Calculated properties

We ran LAK on r²SCAN geometries on an H atom (neighbours Zn at 1.74 Å (which has 4 O), In at 2.12 Å (4 O); nearest O at 2.25 and 2.40 Å; H at 2.13 Å) with the most spin in its sphere at an O vacancy holding two H (charge +1; as two H on metals; the missing O was bonded to 2 In, 1 Ga and 1 Zn; nearest metals In at 2.1 Å, Zn at 2.2 Å, Ga at 2.3 Å, In at 2.7 Å and Zn at 3.1 Å) in InGaZnO₄ in the amorphous phase (remark: a learned potential made the glass; the structure isn't a minimum in HSE06; this form is never the stable one in HSE06) and found that its Ns↑ − Ns↓ in the atom's PAW sphere is 0.222 electrons. We ran LAK on r²SCAN geometries on an O atom (neighbours Ga at 1.85 Å (which has 4 O), Ga at 1.95 Å (5 O), In at 2.11 Å (5 O); 2.94 Å from the defect) at an O vacancy (charge +1; the missing O was bonded to 1 In and 2 Ga; nearest metals Ga at 1.8 Å, Ga at 2.0 Å, In at 2.1 Å, Ga at 3.6 Å and Ga at 3.6 Å) in amorphous In-Ga-O with In:Ga = 1:5 (remark: a learned potential made the glass; this form is never the stable one in HSE06) and found that its Ns↑ − Ns↓ in the atom's PAW sphere is 0.007 electrons and its spin-up minus spin-down p occupancy of the atom's PAW sphere is 0.044 electrons. We ran DFT (r2SCAN) on an H atom (neighbours Ga at 1.58 Å (which has 3 O), Ga at 1.73 Å (5 O); nearest O at 2.46 and 2.48 Å) at an O vacancy holding one H (charge 0; as H on metal; the missing O was bonded to 3 Ga; nearest metals Ga at 2.2 Å, Ga at 2.4 Å, Ga at 2.6 Å, Ga at 3.1 Å and Ga at 3.3 Å) in Ga₂O₃ in the amorphous phase (remark: a learned potential made the glass; this form is never the stable one in HSE06) and found that its Ns↑ − Ns↓ in the atom's PAW sphere is 0.003 electrons. We ran HSE06 on r²SCAN geometries on a Zn atom (neighbours O at 1.88, 1.90 and 1.99 Å; nearest metal Zn at 2.75 Å; 2.03 Å from the defect) at an O vacancy (charge +1; the missing O was bonded to 2 In and 2 Zn; nearest metals In at 2.0 Å, Zn at 2.0 Å, In at 2.5 Å, Zn at 2.6 Å and Zn at 3.5 Å) in amorphous multicomponent oxide with In, Ga and Zn cations in a mole ratio of 1:1:2 (remark: a learned potential made the glass; this form is never the stable one in HSE06) and found that its Ns↑ − Ns↓ in the atom's PAW sphere is -0.001 electrons, its spin-up minus spin-down p occupancy of the atom's PAW sphere is 0.012 electrons and its d spin density integrated over the atom's PAW sphere is 0.018 electrons. We ran HSE06 on r²SCAN geometries on a Zn atom (neighbours O at 1.87, 1.93 and 1.96 Å; nearest metal Zn at 2.85 Å; 2.19 Å from the defect) at an O vacancy (charge +1; the missing O was bonded to 1 In, 1 Ga and 2 Zn; nearest metals Ga at 1.9 Å, Zn at 2.2 Å, Zn at 2.2 Å, In at 2.9 Å and Ga at 3.2 Å) in amorphous multicomponent oxide with In, Ga and Zn cations in a mole ratio of 4:2:3 (remark: a learned potential made the glass; this form is never the stable one in HSE06) and found that its Ns↑ − Ns↓ in the atom's PAW sphere is 0.005 electrons, its spin-up minus spin-down p occupancy of the atom's PAW sphere is 0.016 electrons and its d spin density integrated over the atom's PAW sphere is 0.013 electrons. When an O atom (neighbours Zn at 1.99 Å (which has 4 O), Zn at 2.00 Å (3 O), Zn at 2.01 Å (4 O), Zn at 2.15 Å (4 O); 2.68 Å from the defect) at an O vacancy (charge +1; the missing O was bonded to 4 Zn; nearest metals Zn at 1.8 Å, Zn at 2.1 Å, Zn at 2.3 Å, Zn at 2.6 Å and Zn at 3.6 Å) in amorphous In-Zn-O with In:Zn = 1:5 is calculated with LAK on r²SCAN geometries (remark: a learned potential made the glass; it may ionize in a larger cell; this form is never the stable one in HSE06), the Ns↑ − Ns↓ in the atom's PAW sphere is 0.005 electrons and the spin-up minus spin-down p occupancy of the atom's PAW sphere is 0.041 electrons. When an H atom (neighbours Zn at 1.64 Å (which has 3 O), Zn at 1.68 Å (3 O); nearest O at 2.85 and 2.92 Å) at an O vacancy holding two H (charge +1; as two H on metals; the missing O was bonded to 4 Zn; nearest metals Zn at 1.8 Å, Zn at 2.1 Å, Zn at 2.5 Å, Zn at 2.8 Å and Ga at 3.4 Å) in amorphous multicomponent oxide with In, Ga and Zn cations in a mole ratio of 1:3:6 is calculated with DFT (r2SCAN) (remark: a learned potential made the glass; the structure isn't a minimum in HSE06; this form is never the stable one in HSE06), the Ns↑ − Ns↓ in the atom's PAW sphere is 0.001 electrons. We ran HSE06 on r²SCAN geometries on a Zn atom (neighbours O at 1.95, 1.99, 2.03 and 2.06 Å; H at 1.72 Å; nearest metal Zn at 2.84 Å; 1.72 Å from the defect) at interstitial H (charge 0; as H on metal; nearest metals Zn at 1.7 Å, Zn at 1.9 Å, Zn at 2.7 Å, In at 3.0 Å and Zn at 3.1 Å) in amorphous multicomponent oxide with In, Ga and Zn cations in a mole ratio of 3:1:2 (remark: a learned potential made the glass; the structure isn't a minimum in HSE06; this form is never the stable one in HSE06) and found that its Ns↑ − Ns↓ in the atom's PAW sphere is 0.000 electrons, its spin-up minus spin-down p occupancy of the atom's PAW sphere is 0.009 electrons and its d spin density integrated over the atom's PAW sphere is 0.061 electrons. When an O atom (neighbours Ga at 1.89 Å (which has 4 O), In at 2.22 Å (4 O), In at 2.27 Å (5 O), In at 2.41 Å (5 O); 3.0 Å from the defect) at an O vacancy (charge +1; the missing O was bonded to 3 In; nearest metals In at 2.0 Å, In at 2.1 Å, In at 2.5 Å, Zn at 3.4 Å and Ga at 3.5 Å) in amorphous multicomponent oxide with In, Ga and Zn cations in a mole ratio of 2:3:1 is calculated with HSE06 on r²SCAN geometries (remark: a learned potential made the glass; this form is never the stable one in HSE06), the Ns↑ − Ns↓ in the atom's PAW sphere is 0.012 electrons and the spin-up minus spin-down p occupancy of the atom's PAW sphere is 0.069 electrons. When an O atom (neighbours Zn at 1.98 Å (which has 4 O), In at 2.11 Å (5 O), In at 2.18 Å (6 O), Zn at 2.29 Å (5 O); 2.94 Å from the defect) at an O vacancy (charge +1; the missing O was bonded to 3 In; nearest metals In at 2.0 Å, In at 2.1 Å, In at 2.3 Å, In at 3.3 Å and Ga at 3.6 Å) in amorphous In-Ga-Zn oxide (In:Ga:Zn = 3:1:1) is calculated with DFT (r2SCAN) (remark: a learned potential made the glass; it may ionize in a larger cell; this form is never the stable one in HSE06), the Ns↑ − Ns↓ in the atom's PAW sphere is 0.007 electrons and the spin-up minus spin-down p occupancy of the atom's PAW sphere is 0.038 electrons. We ran LAK on r²SCAN geometries on a Ga atom (neighbours O at 1.78, 1.81 and 1.83 Å; nearest metal Zn at 3.01 Å; 1.86 Å from the defect) at an O vacancy (charge +1; the missing O was bonded to 3 Ga; nearest metals Ga at 1.6 Å, Ga at 1.9 Å, Ga at 2.2 Å, Zn at 3.4 Å and Ga at 3.5 Å) in amorphous Ga-Zn-O with Ga:Zn = 2:1 (remark: a learned potential made the glass; this form is never the stable one in HSE06) and found that its Ns↑ − Ns↓ in the atom's PAW sphere is 0.010 electrons, its spin-up minus spin-down p occupancy of the atom's PAW sphere is 0.031 electrons and its d spin density integrated over the atom's PAW sphere is 0.013 electrons. We ran LAK on r²SCAN geometries on a Ga atom (neighbours O at 1.84, 1.93, 1.94, 1.98 and 2.11 Å; nearest metal Zn at 2.91 Å; 4.17 Å from the defect) at interstitial H (charge 0; as H on metal; nearest metals Zn at 1.7 Å, Zn at 1.8 Å, Zn at 3.0 Å, Zn at 3.1 Å and Zn at 3.3 Å) in amorphous Ga-Zn-O with Ga:Zn = 1:5 (remark: a learned potential made the glass; this form is never the stable one in HSE06) and found that its Ns↑ − Ns↓ in the atom's PAW sphere is -0.001 electrons, its spin-up minus spin-down p occupancy of the atom's PAW sphere is 0.000 electrons and its d spin density integrated over the atom's PAW sphere is 0.001 electrons. When an H atom (neighbours In at 1.95 Å (which has 5 O); nearest O at 2.05 and 2.26 Å) with the most spin in its sphere at interstitial H (charge 0; as H on metal; nearest metals In at 1.9 Å, Ga at 2.3 Å, In at 2.5 Å, Ga at 2.9 Å and In at 3.1 Å) in amorphous In-Ga-O with In:Ga = 1:1 is calculated with HSE06 on r²SCAN geometries (remark: a learned potential made the glass; the structure isn't a minimum in HSE06; this form is never the stable one in HSE06), the Ns↑ − Ns↓ in the atom's PAW sphere is 0.256 electrons. We ran HSE06 on r²SCAN geometries on an H atom (neighbours Zn at 1.65 Å (which has 3 O), Zn at 1.73 Å (3 O); nearest O at 2.50 and 2.78 Å) at an O vacancy holding one H (charge 0; as H on metal; the missing O was bonded to 1 Ga and 3 Zn; nearest metals Zn at 1.7 Å, Zn at 2.0 Å, Ga at 2.2 Å, Zn at 2.3 Å and Ga at 3.3 Å) in amorphous Ga-Zn-O with Ga:Zn = 1:1 (remark: a learned potential made the glass; this form is never the stable one in HSE06) and found that its Ns↑ − Ns↓ in the atom's PAW sphere is 0.002 electrons. We ran HSE06 on r²SCAN geometries on an H atom (neighbours In at 2.03 Å (which has 5 O); nearest O at 2.65 and 2.72 Å; H at 0.930 Å) at an O vacancy holding two H (charge +1; as H2; the missing O was bonded to 2 In, 1 Ga and 1 Zn; nearest metals Zn at 2.3 Å, In at 2.3 Å, In at 2.5 Å, Ga at 2.5 Å and In at 3.3 Å) in amorphous multicomponent oxide with In, Ga and Zn cations in a mole ratio of 1:2:1 (remark: a learned potential made the glass; this form is never the stable one in HSE06) and found that its Ns↑ − Ns↓ in the atom's PAW sphere is 0.061 electrons. When an O atom (neighbours Zn at 1.89 Å (which has 4 O), Zn at 1.98 Å (4 O), Ga at 2.01 Å (4 O), Zn at 2.12 Å (4 O); 2.99 Å from the defect) at an O vacancy (charge +1; the missing O was bonded to 1 Ga and 3 Zn; nearest metals Ga at 2.0 Å, Zn at 2.1 Å, Zn at 2.3 Å, Zn at 2.4 Å and Zn at 3.5 Å) in amorphous Ga-Zn-O with Ga:Zn = 1:2 is calculated with DFT (r2SCAN) (remark: a learned potential made the glass; this form is never the stable one in HSE06), the Ns↑ − Ns↓ in the atom's PAW sphere is 0.007 electrons and the spin-up minus spin-down p occupancy of the atom's PAW sphere is 0.036 electrons. When an In atom (neighbours O at 2.14, 2.15, 2.17, 2.19, 2.22 and 2.39 Å; nearest metal Ga at 3.04 Å; 4.05 Å from the defect) at an O vacancy holding two H (charge +1; as H2; the missing O was bonded to 1 In and 2 Ga; nearest metals Ga at 2.1 Å, In at 2.5 Å, Ga at 2.6 Å, Ga at 2.9 Å and Ga at 3.4 Å) in amorphous multicomponent oxide with In, Ga and Zn cations in a mole ratio of 1:4:1 is calculated with LAK on r²SCAN geometries (remark: a learned potential made the glass; this form is never the stable one in HSE06), the Ns↑ − Ns↓ in the atom's PAW sphere is 0.002 electrons, the spin-up minus spin-down p occupancy of the atom's PAW sphere is -0.001 electrons and the d spin density integrated over the atom's PAW sphere is 0.000 electrons. We ran HSE06 on r²SCAN geometries on an In atom (neighbours O at 2.07, 2.13, 2.20 and 2.41 Å; nearest metal In at 3.06 Å; 1.82 Å from the defect) with the most spin in its sphere at an O vacancy (charge +1; the missing O was bonded to 3 In and 1 Zn; nearest metals In at 1.8 Å, In at 2.2 Å, Zn at 2.2 Å, In at 2.8 Å and In at 3.6 Å) in amorphous In-Zn-O with In:Zn = 2:1 (remark: a learned potential made the glass; it may ionize in a larger cell; this form is never the stable one in HSE06) and found that its Ns↑ − Ns↓ in the atom's PAW sphere is 0.139 electrons, its spin-up minus spin-down p occupancy of the atom's PAW sphere is 0.060 electrons and its d spin density integrated over the atom's PAW sphere is 0.007 electrons. When an O atom (neighbours In at 2.06 Å (which has 5 O), In at 2.20 Å (6 O), In at 2.27 Å (6 O); 3.36 Å from the defect) at an O vacancy (charge +1; the missing O was bonded to 4 In; nearest metals In at 2.1 Å, In at 2.1 Å, In at 2.4 Å, In at 2.4 Å and Ga at 3.8 Å) in amorphous In-Ga-O with In:Ga = 2:1 is calculated with DFT (r2SCAN) (remark: a learned potential made the glass; it may ionize in a larger cell), the Ns↑ − Ns↓ in the atom's PAW sphere is 0.004 electrons and the spin-up minus spin-down p occupancy of the atom's PAW sphere is 0.053 electrons. When an In atom (neighbours O at 2.11, 2.16, 2.17, 2.18 and 2.21 Å; H at 2.00 Å; nearest metal Ga at 3.06 Å; 1.97 Å from the defect) at an O vacancy holding one H (charge 0; as H on metal; the missing O was bonded to 2 In and 1 Ga; nearest metals Ga at 1.9 Å, In at 2.0 Å, In at 2.3 Å, Ga at 3.3 Å and Zn at 3.4 Å) in amorphous multicomponent oxide with In, Ga and Zn cations in a mole ratio of 3:2:1 is calculated with DFT (r2SCAN) (remark: a learned potential made the glass; it may ionize in a larger cell; this form is never the stable one in HSE06), the Ns↑ − Ns↓ in the atom's PAW sphere is 0.007 electrons, the spin-up minus spin-down p occupancy of the atom's PAW sphere is 0.011 electrons and the d spin density integrated over the atom's PAW sphere is 0.005 electrons.